Compound; Space group; Theory; Colour CIELAB (L*); Colour CIELAB (a*); Colour CIELAB (b*); Colour CIELAB (C*)
La3Pt7Ga4; C2/m; DFT-r2SCAN; 77; 0.00; 1; 1
Pt2Pd3Mg; P21/m, no. 11; DFT-r2SCAN; 85; 1; 4; 4
Bi2Pd9Sb; P4/mmm, no. 123; DFT-r2SCAN; 84; 0.00; 2; 2
PdHfGe; P-62m, no. 189; DFT-r2SCAN; 74; -2; 0.00; 2
Ru3Sc5; P4/mmm, no. 123; DFT-r2SCAN; 73; 5; 5; 7
Zn2InAl2; I4/mmm; DFT-r2SCAN; 91; -2; -3; 4
Ag3ZrBr2Cl6; C2/m; r2SCAN+rVV10; 42; -3; -9; 10
In2Mg2La; I4/mmm, no. 139; DFT-r2SCAN; 80; -2; 3; 3
AlCu; P4/mmm, no. 123; DFT-r2SCAN; 90; 1; 0.00; 1
RuTi5; P63/mmc, no. 194; DFT-r2SCAN; 78; 3; 2; 4
Pd5MgAs2; C2/m, no. 12; DFT-r2SCAN; 78; 1; 5; 5
FeY3Sr; Pm-3m, no. 221; DFT-r2SCAN; 76; 6; -4; 7
Nb4CoSi; P4/mcc; DFT-r2SCAN; 81; -1; 2; 3
ErMnNi4; F-43m; DFT-r2SCAN; 84; 0.00; 8; 9
mercury selenide (HgSe); P42/mnm, no. 136; r2SCAN+rVV10; 61; -2; -1; 2
SnHf; P213, no. 198; DFT-r2SCAN; 72; 2; 2; 3